Simulation summary

Formula	Symmetry	Theory	Remark	Result
La3AuN	No. 46	r2SCAN+rVV10	-	calculated band gap E_g 0.00 eV
Zr2GeC MAX phase	P63/mmc	r2SCAN	-	Zr-4d N(E_F) per eV per Zr atom 0.58; Ge-4s N(E_F) per eV per Ge atom 0.012; Ge-4p N(E_F) per eV per Ge atom 0.27; C-2p N(E_F) per eV per C atom 0.053
Fr2MnH5	No. 107	r2SCAN	-	abs(m_spin) on Mn (SOC) 2.83 μB
ordered Mg0.5Zn0.5Au2Al	No. 166	r2SCAN	-	Au-5d N(E_F) per eV per Au atom 0.060; Zn-3d N(E_F) per eV per Zn atom 0.006; Al-3p N(E_F) per eV per Al atom 0.32
LaY2Si4	No. 71	r2SCAN	metallic, and in good metals electrons carry most of the heat	K/G 1.43; compressional wave velocity 6.16 km s⁻¹; transverse speed of sound 3.70 km s⁻¹; Debye-averaged speed of sound 4.09 km s⁻¹; Θ_D 437 K; amorphous limit of the lattice thermal conductivity 0.97 W m⁻¹ K⁻¹
RbTl3Np2Se6	No. 12	r2SCAN+rVV10	-	abs(m_spin) on Np (SOC) 2.86 μB
C2H9GaN2	No. 9	r2SCAN+rVV10	-	modulus of rigidity (G) 5.3 GPa; Young's modulus (Y) 13.4 GPa; Poisson's coefficient ν 0.25; theoretical density 1.74 g/cc; bulk modulus 8.8 GPa; elastic anisotropy index Aᵁ 1.3
C3H3MnNaO6	No. 198	r2SCAN+U+rVV10 shifted to the HSE06 gap	-	lowest photon energy with direct absorption coefficient α_dir ≥ 10 μm⁻¹ 6.66 eV; 589 nm absorption coefficient due to k-conserving transitions 0.00 per μm; theoretical maximum power conversion efficiency of a 0.5 μm thick solar cell from direct absorption 0.0 %
Na2Ag2CuCl6	C2/m	r2SCAN shifted to the HSE06 gap	-	index of refraction at 589 nm for light polarized perpendicular to the ab-plane 2.17; refractive index along the b axis at 589 nm 2.51; a-axis refractive index at 589 nm 2.40
Ta3NiC	Cmcm	r2SCAN	-	n(Ta 5d) per atom summed over filled states 3.9; normalized first moment of the occupied Ta 5d projected density of states about E_F -2.99 eV; n(Ni 3d) per atom summed over filled states 8.7; normalized first moment of the occupied Ni 3d projected density of states about E_F -2.63 eV; n(C 2p) per atom summed over filled states 3.3; normalized first moment of the occupied C 2p projected density of states about E_F -4.81 eV
Cu(NO3)2	No. 31	r2SCAN	-	largest on-site spin moment (sphere-integrated) 0.66 μB; average spin splitting in the highest 1 eV of occupied states 0.008 eV; splitting between spin-up and spin-down bands averaged over the bottom 1 eV of empty states 0.00 eV; energy of the lowest competing magnetic order relative to the lowest altermagnetic order 0.2 meV per magnetic atom
Zr3NiRh2Zn3	P-62m	r2SCAN	-	bare conduction-electron plasma energy E_p 3.48 eV; minimum principal-axis bare plasma energy ħω_p,min 2.79 eV; first (lowest) plasmon energy 14.72 eV; solar absorptance of an opaque sample 39 %; visible light transmission (VLT) through a 10 nm film 18 %; width of the hyperbolic region 0.00 eV
SrLa2Mn6Ge6	No. 139	r2SCAN	-	closest Mn–Ge contact distance 2.55 Å; closest La–Ge contact distance 3.27 Å; closest Sr–Ge contact distance 3.32 Å
Sc2HfRh3Si3	Amm2	r2SCAN	-	L* 74; CIELAB red-green coordinate a* 2; b* -1; chroma (C*_ab) 2
Y6SbO12	No. 148	r2SCAN	-	Y-site V_zz -7.68 ×10²¹ V/m²; EFG asymmetry (Y) 0.50; Sb-site V_zz 6.34 ×10²¹ V/m²; EFG asymmetry (Sb) 0.00; size of the Sb NMR quadrupolar coupling C_Q 83.3 MHz; highest Sb NQR frequency 25.0 MHz
Cs2Ho2HfTe6	C2/m	r2SCAN+rVV10	-	closest Hf–Te contact distance 2.91 Å; closest Ho–Te contact distance 3.05 Å; closest Cs–Te contact distance 3.75 Å